Simulation summary

Formula	Symmetry	Theory	Remark	Magnetic moment per atom [Bohr magnetons per atom]
Ag$_3$Mo$_3$O$_9$(AsO$_4$)	P-1	DFT-HSE06	-	0.00
Sc6Sn2O	Fm-3m	DFT-r2SCAN	-	0.50
CaZrO3	R3c	DFT-r2SCAN	-	0.00
Sc3GeS2	Immm	r2SCAN+rVV10	-	0.00
TiAsTe	Immm	r2SCAN+D4	-	0.00
Ga$_5$As$_3$Te$_3$	Pc	rev-vdW-DF2	-	0.00
Cu$_3$SnP$_7$	P2$_1$/m	DFT-r2SCAN	-	0.00
SrAuO$_2$	C2/m	DFT-r2SCAN	-	0.00
LuTiTaO6	P21/c	PBE0	-	0.00
AlZr$_4$Se$_8$	F-43m	DFT-r2SCAN	-	0.00
Mg$_4$CdS$_5$	R3m	r2SCAN+rVV10	-	0.00
PbLa$_2$Te$_4$	I-42d	DFT-HSE06	-	0.00
barium bismuth niobate	Cmc2$_1$	HSEsol	-	0.00
Ag$_3$Al$_4$	C2/m	DFT-r2SCAN	-	0.00
HfSnO$_4$	Cmmm	DFT-r2SCAN	-	0.00
Ba$_3$As$_2$P	P-62m	r2SCAN+rVV10	-	0.00
Ag$_2$MgGeO$_4$	Pmn2$_1$	DFT-r2SCAN	-	0.00
YAl$_3$Cl$_{12}$	P3$_1$12	r2SCAN+rVV10	-	0.00
AlB2-type CrB2	P6/mmm	DFT-r2SCAN	-	0.00
Zn$_5$TeSe$_4$	P3m1	r2SCAN+rVV10	-	0.00
CaGeO3	R-3m	DFT-HSE06	-	0.00
Mg$_5$CdS$_6$	C2/m	DFT-r2SCAN	-	0.00
Cd3I2	C2/m	r2SCAN+D4	-	0.00
Mn$_3$FeCo$_4$	P4/mmm	DFT-r2SCAN	-	2.14
ZnInAsSe	R3m	HSE06+D3	-	0.00
Cd$_2$MnTe$_3$	P3m1	DFT-r2SCAN	-	0.00
Ba$_2$PdCu	R3m	r2SCAN+rVV10	-	0.00
LuBiTe$_3$	R3m	rev-vdW-DF2	-	0.00
Bi2O2(C4O4)	C2/m	DFT-r2SCAN	-	0.00
Sb2TeS2	R-3m	HSE06+D3	-	0.00
thulium aluminum garnet (Tm$_3$Al$_5$O$_{12}$)	-	HSE06+D3	4f moments left out	0.00
LaSc$_4$Pd$_5$	P4/mmm	DFT-r2SCAN	-	0.00